Computed values

wurtzite zinc oxide, Br dopant on an O site; DD-RSH-CAM; distance from the Br atom to its nearest neighbour, Zn (charge +1): 2.42 Å; displacement of the Br atom from the lattice site (charge +1): 0.09 Å